DD-PBE0 on HSE06 geometries run on wurtzite AlN [P6_3mc], Y-for-Al substitution neighboring a Hf-for-Al substitution, charge -1, spin 1, about Cs symmetry, nucleus: Al with 4 N at 1.86 to 1.93 Å, 3.05 Å from the atom with the most spin finished: quadrupole coupling eQVzz/h of ²⁷Al = -3.13 MHz, net spin on the atom (in its Voronoi cell) = 0.014 electrons
hybrid DFT (HSE06) run on α-Al2O3 [R-3c], Ca on Al's site next to F on O's site, charge +1, spin 1/2, about C1 symmetry, nucleus: Al with 6 O at 1.83 to 1.98 Å, 3.28 Å from the atom with the most spin finished: quadrupole coupling eQVzz/h of ²⁷Al = 3.42 MHz, field-gradient asymmetry η = 0.52, net spin on the atom (in its Voronoi cell) = -0.002 electrons, net s spin on the atom (in its PAW sphere) = -0.001 electrons, net p spin on the atom (in its PAW sphere) = -0.002 electrons